First-principles data

Q: What does ωB97X-D3(BJ) give for gaseous Ta(iPr)Cl4⁻ (doublet, anion of: tetrachloro(isopropyl)tantalum)?
A: The lowest Hirshfeld spin population on one Cl atom is 0.00 and the highest Hirshfeld spin population on one Cl atom is 0.07.

Task: estimate the ωB97X-D3(BJ) result for gaseous Ti(vinyl)Cl3⁻ (doublet, anion of: trichloro(vinyl)titanium).
Answer: lowest Hirshfeld spin population on one Cl atom 0.02 and highest Hirshfeld spin population on one Cl atom 0.03

Task: estimate the ωB97X-D3(BJ) result for gaseous Si(SiH3)Cl3⁻ (doublet, anion of: trichloro(silyl)silane).
Answer: lowest Hirshfeld spin population on one Cl atom 0.05 and highest Hirshfeld spin population on one Cl atom 0.17

Task: estimate the ωB97X-D3(BJ) result for gaseous Zr(SiH3)Cl3⁻ (doublet, anion of: trichloro(silyl)zirconium).
Answer: lowest Hirshfeld spin population on one Cl atom 0.03 and highest Hirshfeld spin population on one Cl atom 0.06

Q: What does ωB97X-D3(BJ) give for gaseous WFCl3⁺ (doublet, cation of: trichlorofluorotungsten)?
A: The lowest Hirshfeld spin population on one Cl atom is 0.05 and the highest Hirshfeld spin population on one Cl atom is 0.10.

Q: What does ωB97X-D3(BJ) give for gaseous BMeCl2⁺ (doublet, cation of: dichloro(methyl)borane)?
A: The lowest Hirshfeld spin population on one Cl atom is 0.10 and the highest Hirshfeld spin population on one Cl atom is 0.25.

Q: What does ωB97X-D3(BJ) give for gaseous CoFCl2⁺ (quartet, rearranged, cation of: dichlorofluorocobalt)?
A: The lowest Hirshfeld spin population on one Cl atom is 0.03 and the highest Hirshfeld spin population on one Cl atom is 0.04.

Q: What does ωB97X-D3(BJ) give for gaseous AsOCl3⁻ (doublet, anion of: trichlorooxoarsenic)?
A: The lowest Hirshfeld spin population on one Cl atom is 0.12 and the highest Hirshfeld spin population on one Cl atom is 0.26.

Task: estimate the ωB97X-D3(BJ) result for gaseous ZrFCl3⁺ (doublet, cation of: trichlorofluorozirconium).
Answer: lowest Hirshfeld spin population on one Cl atom 0.00 and highest Hirshfeld spin population on one Cl atom 0.50

Q: What does ωB97X-D3(BJ) give for gaseous CoOCl2⁺ (quintet, rearranged, cation of: dichlorooxocobalt)?
A: The lowest Hirshfeld spin population on one Cl atom is 0.02 and the highest Hirshfeld spin population on one Cl atom is 0.04.

Task: estimate the ωB97X-D3(BJ) result for gaseous Ge(GeH3)Cl3⁻ (doublet, anion of: trichloro(germyl)germane).
Answer: lowest Hirshfeld spin population on one Cl atom 0.06 and highest Hirshfeld spin population on one Cl atom 0.19

Task: estimate the ωB97X-D3(BJ) result for gaseous Si(iBu)Cl3⁻ (doublet, anion of: trichloro(isobutyl)silane).
Answer: lowest Hirshfeld spin population on one Cl atom 0.05 and highest Hirshfeld spin population on one Cl atom 0.17

Task: estimate the ωB97X-D3(BJ) result for gaseous MoMeCl4 (name: tetrachloro(methyl)molybdenum).
Answer: lowest Hirshfeld spin population on one Cl atom -0.01 and highest Hirshfeld spin population on one Cl atom 0.07

Q: What does ωB97X-D3(BJ) give for gaseous MoMeCl4⁻ (triplet, anion of: tetrachloro(methyl)molybdenum)?
A: The lowest Hirshfeld spin population on one Cl atom is 0.05 and the highest Hirshfeld spin population on one Cl atom is 0.11.

Task: estimate the ωB97X-D3(BJ) result for gaseous Zr(iPr)Cl3⁺ (doublet, cation of: trichloro(isopropyl)zirconium).
Answer: lowest Hirshfeld spin population on one Cl atom 0.00 and highest Hirshfeld spin population on one Cl atom 0.04

Q: What does ωB97X-D3(BJ) give for gaseous As(SiMe3)Cl2⁻ (doublet, anion of: dichloro(trimethylsilyl)arsine)?
A: The lowest Hirshfeld spin population on one Cl atom is 0.07 and the highest Hirshfeld spin population on one Cl atom is 0.08.

Task: estimate the ωB97X-D3(BJ) result for gaseous W(vinyl)Cl5⁻ (doublet, anion of: pentachloro(vinyl)tungsten).
Answer: lowest Hirshfeld spin population on one Cl atom -0.01 and highest Hirshfeld spin population on one Cl atom 0.07

Task: estimate the ωB97X-D3(BJ) result for gaseous MoF2Cl4⁺ (doublet, cation of: tetrachlorodifluoromolybdenum).
Answer: lowest Hirshfeld spin population on one Cl atom 0.00 and highest Hirshfeld spin population on one Cl atom 0.50

Q: What does ωB97X-D3(BJ) give for gaseous WOCl4(PMe3)⁺ (doublet, in loosely held pieces, cation of: tetrachlorooxo(trimethylphosphine)tungsten)?
A: The lowest Hirshfeld spin population on one Cl atom is 0.01 and the highest Hirshfeld spin population on one Cl atom is 0.04.

Task: estimate the ωB97X-D3(BJ) result for gaseous Nb(NtBu)Cl3⁻ (doublet, anion of: (tert-butylimido)trichloroniobium).
Answer: lowest Hirshfeld spin population on one Cl atom 0.03 and highest Hirshfeld spin population on one Cl atom 0.08

Q: What does ωB97X-D3(BJ) give for gaseous NbF2Cl3⁻ (doublet, anion of: trichlorodifluoroniobium)?
A: The lowest Hirshfeld spin population on one Cl atom is 0.06 and the highest Hirshfeld spin population on one Cl atom is 0.07.

Q: What does ωB97X-D3(BJ) give for gaseous Ta(CH2Ph)Cl4⁺ (doublet, cation of: (benzyl)tetrachlorotantalum)?
A: The lowest Hirshfeld spin population on one Cl atom is 0.01 and the highest Hirshfeld spin population on one Cl atom is 0.03.

Q: What does ωB97X-D3(BJ) give for gaseous WFCl2⁻ (quintet, anion of: dichlorofluorotungsten) (remark: a ground state's spin is unsure)?
A: The lowest Hirshfeld spin population on one Cl atom is 0.14 and the highest Hirshfeld spin population on one Cl atom is 0.16.

Q: What does ωB97X-D3(BJ) give for gaseous ZrCpCl3⁺ (doublet, cation of: trichloro(cyclopentadienyl)zirconium)?
A: The lowest Hirshfeld spin population on one Cl atom is 0.02 and the highest Hirshfeld spin population on one Cl atom is 0.10.

Task: estimate the ωB97X-D3(BJ) result for gaseous MoMeCl3⁺ (doublet, cation of: trichloro(methyl)molybdenum).
Answer: lowest Hirshfeld spin population on one Cl atom 0.03 and highest Hirshfeld spin population on one Cl atom 0.08

Task: estimate the ωB97X-D3(BJ) result for gaseous MoCl3(PMe3)2⁻ (triplet, anion of: trichlorobis(trimethylphosphine)molybdenum).
Answer: lowest Hirshfeld spin population on one Cl atom 0.05, highest Hirshfeld spin population on one Cl atom 0.12, lowest Hirshfeld spin population on one trimethylphosphine ligand 0.05 and highest Hirshfeld spin population on one trimethylphosphine ligand 0.08

Q: What does ωB97X-D3(BJ) give for gaseous Sn(CH2Ph)Cl3⁺ (doublet, cation of: (benzyl)trichlorotin)?
A: The lowest Hirshfeld spin population on one Cl atom is 0.01 and the highest Hirshfeld spin population on one Cl atom is 0.03.

Task: estimate the ωB97X-D3(BJ) result for gaseous Zr(GeH3)Cl3⁻ (doublet, anion of: trichloro(germyl)zirconium).
Answer: lowest Hirshfeld spin population on one Cl atom 0.03 and highest Hirshfeld spin population on one Cl atom 0.05